Computed values

- yttrium scandium aluminum nitride (YScAl4N6) (space group Pm), uniaxial [001] strain of -1.2%: HSEsol calculated direct band gap 2.337 eV